First-principles data

molybdenum mononitride (MoN) in Pnma by SevenNet-0 (machine-learned potential) -> elastic Debye temperature 604.9 K
MgIrRuCoC in Pmmm by r²SCAN -> elastic Debye temperature 521.4 K
tantalum phosphide (TaP) in P-6m2 by PET-OMat-S (machine-learned potential) -> elastic Debye temperature 444.1 K
Li2Sn2Se3 in C2/m by r²SCAN -> elastic Debye temperature 215.8 K
Hf6MoCu in Pmmm by r²SCAN -> elastic Debye temperature 250.2 K
Mo2RhNi in Pmmn by GGA-PBEsol -> elastic Debye temperature 479.6 K
ZnSnSe in P3m1 by GGA-PBEsol -> elastic Debye temperature 234.5 K
SrMgAg2Au3 in C2, lattice parameters set to CaMgAg2Au3 values by GGA-PBEsol -> elastic Debye temperature 211.8 K